Mg2TiGeSe6 in R3, #146 by LDA (remark: doubtful: it includes the strain energy of another functional's geometry) -> enthalpy of formation -0.80 eV atom⁻¹
molybdenum tetraphosphide in C2/m, #12 by HISS -> density of electronic states g(E) within roughly 0.2 eV on either side of the Fermi level 0.153 states/eV per atom